First-principles data

Crystal & Space group & System & Theory & Result \\
\hline
cuprous selenide (Cu$_{2}$Se) & Cmcm, No. 63 & - & PBE+D3(BJ)+SOC & electronic DOS in a window of about ±0.4 eV centered on the Fermi energy 0.083 states/eV per atom \\
ordered Sn$_{0.125}$Si$_{0.375}$Ge$_{0.5}$ & R3m, No. 160 & As replacing Ge (AsGe) (site 2 of 4), 25% As & AM05 & electronic DOS in a window of about ±0.4 eV centered on the Fermi energy 0.242 states/eV per atom \\
In1 Sn1 & P4/mmm, No. 123 & - & GGA-PBE & electronic DOS in a window of about ±0.4 eV centered on the Fermi energy 0.540 states/eV per atom; isotropically averaged Drude plasma energy 9.853 eV; ħω_p,ab 10.02 eV; c-axis Drude plasma frequency 9.505 eV; (ρλ)_avg over directions 7.168 10⁻¹⁶ Ω m²; resistivity–mean free path product in the basal plane 6.965 10⁻¹⁶ Ω m² \\
Co10 Fe3 Ni1 & P3m1, No. 156 & Cr replacing Fe (CrFe) (site 2 of 3), 16.7% Cr & GGA-PBEsol & electronic DOS in a window of about ±0.4 eV centered on the Fermi energy 1.198 states/eV per atom; spin polarization ratio near the Fermi energy -28.96 %; cell spin magnetic moment 41.34 μB; maximum local spin moment 2.147 μB \\
Ge1 Ni2 Pd1 Pt1 Si3 & Pm, No. 6 & - & r²SCAN & electronic DOS in a window of about ±0.4 eV centered on the Fermi energy 0.300 states/eV per atom; ΔH$_{mix}$ relative to PtPdNi$_{2}$Ge$_{4}$ (Pm) and PtPdNi$_{2}$Si$_{4}$ (Pm) 2.823 meV per atom \\
B8 Nb3 Zr1 & P6/mmm, No. 191 & - & GGA-PBE & electronic DOS in a window of about ±0.4 eV centered on the Fermi energy 0.305 states/eV per atom \\
Mo3 Nb1 S4 Se4 & P3m1, No. 156 & I replacing Se (ISe) (site 1 of 4), 1 in 12 & LDA & electronic DOS in a window of about ±0.4 eV centered on the Fermi energy 0.255 states/eV per atom \\
Hf1 N1 Ti1 & Cmmm, No. 65 & neutral N vacancy defect (VN) (next to 4 Hf and 2 Ti), 24-atom cell & optB88-vdW & electronic DOS in a window of about ±0.4 eV centered on the Fermi energy 0.578 states/eV per atom \\
Ir1 O5 W1 & Amm2, No. 38 & - & LDA & electronic DOS in a window of about ±0.4 eV centered on the Fermi energy 0.300 states/eV per atom \\
WC-type niobium mononitride & P$\bar{6}$m2, No. 187 & S replacing N (SN), 25% S & GGA-PBEsol & electronic DOS in a window of about ±0.4 eV centered on the Fermi energy 0.265 states/eV per atom \\
Mo1 N2 Nb1 & Pmm2, No. 25 & - & r²SCAN & electronic DOS in a window of about ±0.4 eV centered on the Fermi energy 0.377 states/eV per atom \\
TaSi4C5 & P3m1 & B substituting for C (site 5 of 5), 1 in 20 & GFN1-xTB (tight binding) & electronic DOS in a window of about ±0.4 eV centered on the Fermi energy 0.255 states/eV per atom \\
scandium monosulfide (ScS) & Immm, No. 71 & - & WC & electronic DOS in a window of about ±0.4 eV centered on the Fermi energy 0.512 states/eV per atom \\
Co3 Fe1 S8 & R$\bar{3}$, No. 148 & Se replacing S (SeS) (next to 3 Co and 1 S), 1 in 16 & GGA-PBEsol & electronic DOS in a window of about ±0.4 eV centered on the Fermi energy 0.546 states/eV per atom; spin polarization ratio near the Fermi energy 28.81 %; cell spin magnetic moment 4.691 μB; maximum local spin moment 0.638 μB \\
Mo1 Nb2 Si6 & C222, No. 21 & - & r²SCAN & electronic DOS in a window of about ±0.4 eV centered on the Fermi energy 0.293 states/eV per atom \\
C1 Si7 & P$\bar{4}$3m, No. 215 & N replacing Si (NSi) (next to 1 C), 1 in 28 & GGA-PBEsol & electronic DOS in a window of about ±0.4 eV centered on the Fermi energy 0.142 states/eV per atom \\